Q: What does HSE06 give for Al$_3$LaO$_6$(001) (space group C2/c) (8.2 Å thick film)?
A: The EA is 2.2 eV.

Q: What does HSE06 give for AlCuFe(100) (space group P4/nmm) (7.3 Å thick film)?
A: The net spin moment is 0.9 μ_B/atom.

Task: estimate the PBEsol+DMFT result for the (11-20) surface of Fe3Ga2 (space group R-3m) (6.1 Å film).
Answer: maximum long-time d-shell magnetic moment in the paramagnetic phase 2.101 μB and largest instantaneous d-shell magnetic moment 2.501 μB

Task: estimate the r²SCAN result for a neutral H interstitial in Sc5Ir3 (space group P63/mcm) (32-atom cell, Ir-rich).
Answer: formation energy -0.8 eV

Q: What does rev-vdW-DF2 give for the (110) surface of YSc4 (space group I4/mmm) (9.3 Å film)?
A: The electronic density of states near the Fermi level (within about 0.2 eV) is 2.533 states/eV per atom.

Task: estimate the EAM (force field) result for NiPtFe$_2$ (space group R$\bar{3}$m).
Answer: min. optical phonon freq. at Γ (imag. as negative) 55.72 cm-1

Q: What does HSEsol give for a neutral Ge-on-Sc antisite (site 3 of 3) in Sc5GeSe5 (space group P-1) (33-atom cell)?
A: The electronic density of states near the Fermi level (within about 0.4 eV) is 0.169 states/eV per atom.

Task: estimate the r²SCAN result for the (100) surface of BaAg2BiAs (space group P4/nmm) (4.7 Å film) (remark: doubtful).
Answer: electronic density of states near the Fermi level (within about 0.2 eV) 0.168 states/eV per atom

Q: What does r²SCAN give for AlInPAs (space group I2$_1$2$_1$2$_1$)?
A: The a is 5.785 angstrom, the cell length b is 5.790 angstrom and the c is 11.53 angstrom.

Q: What does HSE06 give for GaSc$_3$O (space group Pm$\bar{3}$m)?
A: The electronic density of states near the Fermi level (within about 0.4 eV) is 0.526 states/eV per atom.

Q: What does LDA give for Sb substituting for Fe (15-fold site) in Fe5Si3 (space group P63/mcm) (1 in 20) (remark: doubtful)?
A: The total spin moment m$_s$ of the cell is 24.62 μB.

Task: estimate the r²SCAN result for Al$_3$Ra$_2$BaSi$_3$H$_3$ (space group R3).
Answer: hole effective mass m$_h$* harmonically averaged over directions 1.198 m0, median photon energy hν for optical transitions 3.084 eV and alloy formation enthalpy from the P3m1 parent compounds RaAlSiH and BaAlSiH 2.039 meV atom⁻¹

Task: estimate the PBEsol+U result for MnTiO$_4$(001) (space group P2/c) (9.7 Å thick film) (remark: not the ground state).
Answer: largest local magnetic moment (spin contribution) 3.004 μB

Task: estimate the r²SCAN result for the neutral Na vacancy (V$_{Na}$) in NaRb$_2$AsF$_6$ (space group Fm$\bar{3}$m) (supercell of 40 atoms).
Answer: total spin moment m$_s$ of the cell 1 μB and largest local magnetic moment (spin contribution) 0.084 μB

Q: What does PBEsol give for rhombohedral barium bismuthate?
A: The electronic density of states near the Fermi level (within about 0.4 eV) is 0.075 states/eV per atom.

Task: estimate the B1WC result for In$_4$P$_3$Sb (space group P1).
Answer: calculated largest spacing between adjacent energy levels near the Fermi level 0.450 eV and calculated energy separation between the highest filled and lowest empty states 0.450 eV